Formula & Symmetry & Theory & Result \\
\hline
tetragonal CoScGe & P4/nmm, #129 & DFT (r2SCAN) & Sc 3d projected DOS at the Fermi level (states/eV per Sc atom) 0.50; Co 3d projected DOS at the Fermi level (states/eV per Co atom) 0.26; Ge 4s projected DOS at the Fermi level (states/eV per Ge atom) 0.008; Ge 4p projected DOS at the Fermi level (states/eV per Ge atom) 0.19 \\
Ta5Sn2Si & I4/mcm & DFT (r2SCAN) & Ta 5d projected DOS at the Fermi level (states/eV per Ta atom) 0.55; Sn 5s projected DOS at the Fermi level (states/eV per Sn atom) 0.014; Sn 5p projected DOS at the Fermi level (states/eV per Sn atom) 0.12; Si 3p projected DOS at the Fermi level (states/eV per Si atom) 0.062 \\
hexagonal IrCr3Nb2 & P63/mmc, #194 & DFT (r2SCAN) & Nb 4d projected DOS at the Fermi level (states/eV per Nb atom) 0.97; Cr 3d projected DOS at the Fermi level (states/eV per Cr atom) 0.72; Ir 5d projected DOS at the Fermi level (states/eV per Ir atom) 0.42 \\
monoclinic La5Te5S2 & C2/m, #12 & r²SCAN+rVV10 & La 5d projected DOS at the Fermi level (states/eV per La atom) 0.32; La 4f projected DOS at the Fermi level (states/eV per La atom) 0.062; Te 5s projected DOS at the Fermi level (states/eV per Te atom) 0.001; Te 5p projected DOS at the Fermi level (states/eV per Te atom) 0.024; S 3p projected DOS at the Fermi level (states/eV per S atom) 0.012 \\
orthorhombic Pt4NiTa & Cmmm, #65 & DFT (r2SCAN) & Ta 5d projected DOS at the Fermi level (states/eV per Ta atom) 0.44; Ni 3d projected DOS at the Fermi level (states/eV per Ni atom) 1.13; Pt 5d projected DOS at the Fermi level (states/eV per Pt atom) 0.49 \\
orthorhombic Al16Pt9La2 & Immm, #71 & DFT (r2SCAN) & La 5d projected DOS at the Fermi level (states/eV per La atom) 0.45; La 4f projected DOS at the Fermi level (states/eV per La atom) 0.072; Pt 5d projected DOS at the Fermi level (states/eV per Pt atom) 0.13; Al 3p projected DOS at the Fermi level (states/eV per Al atom) 0.20 \\
hexagonal Ta3MgB8 & P6/mmm, #191 & DFT (r2SCAN) & Ta 5d projected DOS at the Fermi level (states/eV per Ta atom) 0.55; B 2p projected DOS at the Fermi level (states/eV per B atom) 0.11 \\
orthorhombic Pd3HfSc2Ge3 & Amm2, #38 & DFT (r2SCAN) & Sc 3d projected DOS at the Fermi level (states/eV per Sc atom) 0.67; Hf 5d projected DOS at the Fermi level (states/eV per Hf atom) 1.02; Pd 4d projected DOS at the Fermi level (states/eV per Pd atom) 0.42; Ge 4s projected DOS at the Fermi level (states/eV per Ge atom) 0.020; Ge 4p projected DOS at the Fermi level (states/eV per Ge atom) 0.43 \\
orthorhombic RhGeO4 & Cmmm, #65 & DFT (r2SCAN) & Rh 4d projected DOS at the Fermi level (states/eV per Rh atom) 0.37; Ge 4s projected DOS at the Fermi level (states/eV per Ge atom) 0.002; Ge 4p projected DOS at the Fermi level (states/eV per Ge atom) 0.006; O 2p projected DOS at the Fermi level (states/eV per O atom) 0.095 \\
monoclinic SnInSc & P21/c, #14 & DFT (r2SCAN) & Sc 3d projected DOS at the Fermi level (states/eV per Sc atom) 0.52; In 5s projected DOS at the Fermi level (states/eV per In atom) 0.047; In 5p projected DOS at the Fermi level (states/eV per In atom) 0.22; Sn 5s projected DOS at the Fermi level (states/eV per Sn atom) 0.028; Sn 5p projected DOS at the Fermi level (states/eV per Sn atom) 0.23 \\
Ti2IrCu & Cmcm & DFT (r2SCAN) & Ti 3d projected DOS at the Fermi level (states/eV per Ti atom) 0.74; Ir 5d projected DOS at the Fermi level (states/eV per Ir atom) 0.15; Cu 3d projected DOS at the Fermi level (states/eV per Cu atom) 0.13 \\
Pd8AlSb2 & C2/m & DFT (r2SCAN) & Pd 4d projected DOS at the Fermi level (states/eV per Pd atom) 0.24; Al 3p projected DOS at the Fermi level (states/eV per Al atom) 0.32; Sb 5s projected DOS at the Fermi level (states/eV per Sb atom) 0.054; Sb 5p projected DOS at the Fermi level (states/eV per Sb atom) 0.43 \\
cubic SnSr3N & Pm-3m, #221 & r²SCAN+rVV10 & Sr 4d projected DOS at the Fermi level (states/eV per Sr atom) 0.45; Sn 5s projected DOS at the Fermi level (states/eV per Sn atom) 0.008; Sn 5p projected DOS at the Fermi level (states/eV per Sn atom) 1.85; N 2p projected DOS at the Fermi level (states/eV per N atom) 0.47 \\
tetragonal Pd6FeSc & P4/mmm, #123 & DFT (r2SCAN) & Sc 3d projected DOS at the Fermi level (states/eV per Sc atom) 0.36; Fe 3d projected DOS at the Fermi level (states/eV per Fe atom) 0.32; Pd 4d projected DOS at the Fermi level (states/eV per Pd atom) 0.51 \\
monoclinic Zn6Au3Ag & P21/m, #11 & DFT (r2SCAN) & Ag 4d projected DOS at the Fermi level (states/eV per Ag atom) 0.040; Au 5d projected DOS at the Fermi level (states/eV per Au atom) 0.061; Zn 3d projected DOS at the Fermi level (states/eV per Zn atom) 0.005 \\
Ca6Mg23 & Fm-3m & DFT (r2SCAN) & Ca 3d projected DOS at the Fermi level (states/eV per Ca atom) 0.89 \\
orthorhombic Zn2AuHf & Cmcm, #63 & DFT (r2SCAN) & Hf 5d projected DOS at the Fermi level (states/eV per Hf atom) 0.98; Au 5d projected DOS at the Fermi level (states/eV per Au atom) 0.071; Zn 3d projected DOS at the Fermi level (states/eV per Zn atom) 0.012 \\
Mg6PdAg3 & P21/m & DFT (r2SCAN) & Pd 4d projected DOS at the Fermi level (states/eV per Pd atom) 0.12; Ag 4d projected DOS at the Fermi level (states/eV per Ag atom) 0.024 \\
tetragonal AlWRu2 & P4/mmm, #123 & DFT (r2SCAN) & Ru 4d projected DOS at the Fermi level (states/eV per Ru atom) 0.47; W 5d projected DOS at the Fermi level (states/eV per W atom) 0.96; Al 3p projected DOS at the Fermi level (states/eV per Al atom) 0.056 \\
orthorhombic In5Au3Y2 & Cmc21, #36 & DFT (r2SCAN) & Y 4d projected DOS at the Fermi level (states/eV per Y atom) 0.53; Au 5d projected DOS at the Fermi level (states/eV per Au atom) 0.051; In 5s projected DOS at the Fermi level (states/eV per In atom) 0.043; In 5p projected DOS at the Fermi level (states/eV per In atom) 0.23 \\
Er5Ga3 & P63/mcm & DFT (r2SCAN) & Er 5d projected DOS at the Fermi level (states/eV per Er atom) 0.85; Ga 4s projected DOS at the Fermi level (states/eV per Ga atom) 0.018; Ga 4p projected DOS at the Fermi level (states/eV per Ga atom) 0.89 \\
CaIrGa4 & Pmma & DFT (r2SCAN) & Ca 3d projected DOS at the Fermi level (states/eV per Ca atom) 0.16; Ir 5d projected DOS at the Fermi level (states/eV per Ir atom) 0.22; Ga 4s projected DOS at the Fermi level (states/eV per Ga atom) 0.022; Ga 4p projected DOS at the Fermi level (states/eV per Ga atom) 0.19 \\
Ba2Zn4Ga3Si & P-4m2 & DFT (r2SCAN) & Ba 5d projected DOS at the Fermi level (states/eV per Ba atom) 0.58; Zn 3d projected DOS at the Fermi level (states/eV per Zn atom) 0.017; Ga 4s projected DOS at the Fermi level (states/eV per Ga atom) 0.061; Ga 4p projected DOS at the Fermi level (states/eV per Ga atom) 0.61; Si 3p projected DOS at the Fermi level (states/eV per Si atom) 0.56 \\
monoclinic Ag2GeSbTe4 & P2/m, #10 & r²SCAN+rVV10 & Te 5p projected DOS at the Fermi level (states/eV per Te atom) 0.35 \\
Ca2Pd5Bi & I4mm & DFT (r2SCAN) & Ca 3d projected DOS at the Fermi level (states/eV per Ca atom) 0.25; Pd 4d projected DOS at the Fermi level (states/eV per Pd atom) 0.31; Bi 6s projected DOS at the Fermi level (states/eV per Bi atom) 0.25; Bi 6p projected DOS at the Fermi level (states/eV per Bi atom) 0.62 \\
hexagonal GaNiTi & P63/mmc, #194 & DFT (r2SCAN) & Ti 3d projected DOS at the Fermi level (states/eV per Ti atom) 0.70; Ni 3d projected DOS at the Fermi level (states/eV per Ni atom) 0.41; Ga 4s projected DOS at the Fermi level (states/eV per Ga atom) 0.018; Ga 4p projected DOS at the Fermi level (states/eV per Ga atom) 0.23 \\
tetragonal TiScGe & P4/nmm, #129 & DFT (r2SCAN) & Sc 3d projected DOS at the Fermi level (states/eV per Sc atom) 1.10; Ti 3d projected DOS at the Fermi level (states/eV per Ti atom) 0.59; Ge 4s projected DOS at the Fermi level (states/eV per Ge atom) 0.003; Ge 4p projected DOS at the Fermi level (states/eV per Ge atom) 0.080 \\
tetragonal Pt4NiBa2Ge3 & P-4m2, #115 & DFT (r2SCAN) & Ba 5d projected DOS at the Fermi level (states/eV per Ba atom) 0.40; Ni 3d projected DOS at the Fermi level (states/eV per Ni atom) 0.84; Pt 5d projected DOS at the Fermi level (states/eV per Pt atom) 0.34; Ge 4s projected DOS at the Fermi level (states/eV per Ge atom) 0.039; Ge 4p projected DOS at the Fermi level (states/eV per Ge atom) 0.54 \\
tetragonal ZnNi2Hf3 & P4/mmm, #123 & DFT (r2SCAN) & Hf 5d projected DOS at the Fermi level (states/eV per Hf atom) 1.05; Ni 3d projected DOS at the Fermi level (states/eV per Ni atom) 0.66; Zn 3d projected DOS at the Fermi level (states/eV per Zn atom) 0.020 \\
tetragonal IrNiLaGe2 & P4/nmm, #129 & DFT (r2SCAN) & La 5d projected DOS at the Fermi level (states/eV per La atom) 0.50; La 4f projected DOS at the Fermi level (states/eV per La atom) 0.057; Ni 3d projected DOS at the Fermi level (states/eV per Ni atom) 0.38; Ir 5d projected DOS at the Fermi level (states/eV per Ir atom) 0.27; Ge 4s projected DOS at the Fermi level (states/eV per Ge atom) 0.031; Ge 4p projected DOS at the Fermi level (states/eV per Ge atom) 0.22 \\
Hf2GeSi & P21/m & DFT (r2SCAN) & Hf 5d projected DOS at the Fermi level (states/eV per Hf atom) 0.27; Ge 4s projected DOS at the Fermi level (states/eV per Ge atom) 0.006; Ge 4p projected DOS at the Fermi level (states/eV per Ge atom) 0.059; Si 3p projected DOS at the Fermi level (states/eV per Si atom) 0.050 \\
tetragonal Mn3V2Ti & P4/mmm, #123 & DFT (r2SCAN) & Ti 3d projected DOS at the Fermi level (states/eV per Ti atom) 0.56; V 3d projected DOS at the Fermi level (states/eV per V atom) 0.29; Mn 3d projected DOS at the Fermi level (states/eV per Mn atom) 0.46 \\